| Formula | Space group | Method | Modulus of elasticity in shear [GPa] | Elastic modulus [GPa] | Poisson's coefficient ν | ρ [g/cm³] | Inverse volume compressibility [GPa] | Ranganathan–Ostoja-Starzewski anisotropy index |
|---|---|---|---|---|---|---|---|---|
| V2Rh3Zn | P4/mmm | DFT-r2SCAN | 98.0 | 255 | 0.30 | 9.75 | 215 | 0.55 |
| α-YbPdSn | - | DFT-r2SCAN | 30.8 | 82.6 | 0.34 | 10.2 | 84.4 | 1.7 |
| Y6Cu2Al | Immm | DFT-r2SCAN | 27.2 | 70.3 | 0.29 | 4.86 | 56.4 | 0.22 |
| Ni3Pt | Pmmn | DFT-r2SCAN | 74.5 | 200 | 0.35 | 13 | 215 | 0.52 |
| Y2IrCuGa4 | Amm2 | DFT-r2SCAN | 57.7 | 147 | 0.27 | 8.26 | 104 | 0.69 |
| MgPt6Sn | P4/mmm | DFT-r2SCAN | 76.6 | 205 | 0.34 | 17.4 | 215 | 0.27 |
| CdSeO4·H2O | P21/c | DFT-r2SCAN | 19.1 | 48.7 | 0.27 | 4.35 | 31.8 | 1.5 |
| Rb2YBiS4 | P2/m | r2SCAN+rVV10 | 27.6 | 69.2 | 0.25 | 4.48 | 46.5 | 0.82 |
| ScZr2Zn9 | R-3m | DFT-r2SCAN | 57.3 | 146 | 0.27 | 7.02 | 106 | 0.02 |
| Pr3InO | Pm-3m | DFT-r2SCAN | 45.0 | 113 | 0.26 | 7.27 | 77.0 | 0.04 |
| Sr2InBi5 | I4/mmm | r2SCAN+rVV10 | 12.4 | 34.1 | 0.37 | 8.90 | 44.9 | 1.9 |
| MgTa6C3S6 | C2/m | DFT-r2SCAN | 66.9 | 166 | 0.24 | 8.72 | 99.8 | 1.1 |